First-principles data

HSE06-D3(BJ) on r2SCAN+rVV10 geometries run on antiparallel bilayer of GaSe midway between AbbA BaaB and AbbA CbbC stacking, sites lettered from the bottom, anions in capitals (remark: not checked against measurements; sensitive to the layer spacing, which this method didn't relax) finished: energy relative to AbbA BaaB stacking = 18.98 meV per unit cell